DFT results

The Co_Zn defect in cubic ZnTe was studied in HSE06, where its Co–Te nearest-neighbour bond length for charge 0 equals 2.62 angstrom, its Co displacement from the ideal lattice site, charge state 0 equals 0.04 angstrom, its Co–Te nearest-neighbour bond length for charge -1 equals 2.57 angstrom and its Co displacement from the ideal lattice site, charge state -1 equals 0.12 angstrom.